| formula | space group | method | absorption of a small sphere in water (400 to 700 nm) [μm²/μm³] | absorption of a small sphere in water (700 to 1350 nm) [μm²/μm³] |
|---|---|---|---|---|
| AsS2Te3Y6 | #12 | r2SCAN+rVV10 | 23 | 11 |
| IrNi2Te6 | #12 | r2SCAN+rVV10 | 19 | 4.3 |
| RhZn5 | #65 | r2SCAN | 16 | 4.3 |
| Ga2La2Pd3 | #63 | r2SCAN | 17 | 5.8 |
| La5RhZn4 | #123 | r2SCAN | 19 | 5.3 |
| Ag6AlF8 | #164 | r2SCAN | 5.3 | 20 |
| Al2PtRu | #225 | r2SCAN | 18 | 6.7 |
| Sc2CuAl3 | P63/mmc | r2SCAN | 17 | 6.0 |
| Cu3Ga4NiY2 | #115 | r2SCAN | 25 | 4.7 |
| In3Pd2Sr | #63 | r2SCAN | 21 | 6.1 |
| FeNbP | #62 | r2SCAN | 10 | 2.8 |
| Hf2Ni2Si3 | #63 | r2SCAN | 13 | 4.3 |
| GaNi4Sc2Si3 | #115 | r2SCAN | 19 | 7.3 |
| Au2Ga3Hf2IrZr | #38 | r2SCAN | 12 | 5.1 |
| Sc6AlAs2 | P-62m | r2SCAN | 18 | 4.9 |
| Pd8SbSn2 | #12 | r2SCAN | 22 | 6.1 |
| Au2SnY | #225 | r2SCAN | 22 | 2.9 |
| Sc2Ir5GeSi2 | P4/mbm | r2SCAN | 13 | 3.3 |
| Mg2IrGe | P63/mmc | r2SCAN | 18 | 4.6 |
| Ga2PdYZn | #119 | r2SCAN | 26 | 5.1 |
| zirconium thallium carbide MAX phase | - | r2SCAN | 16 | 5.0 |
| HfIr2Sn | #194 | r2SCAN | 10 | 7.3 |
| CoInSb | #216 | r2SCAN | 14 | 6.2 |
| Sc3Ag2Zn9 | Immm | r2SCAN | 20 | 4.2 |
| In2MgZr | #123 | r2SCAN | 13 | 5.6 |
| Al4IrRhY2 | #38 | r2SCAN | 19 | 6.1 |
| CaLa5S6 | C2/m | r2SCAN+rVV10 | 38 | 18 |
| V3Mn2Ru | P4/mmm | r2SCAN | 10 | 4.5 |
| Mg7Zn2Al2 | C2/m | r2SCAN | 5.6 | 1.4 |
| AgInSbSe4 | #74 | r2SCAN+rVV10 | 5.5 | 2.0 |
| AuMgPt2 | #139 | r2SCAN | 19 | 4.6 |
| Bi2PdSr | #63 | r2SCAN+rVV10 | 21 | 7.4 |